When Ti3Mo2Tc2 (space group R-3m) is calculated with the RPA on formation and cohesion (on r2SCAN's orbitals), the RPA cohesive energy is 6.12 eV/atom.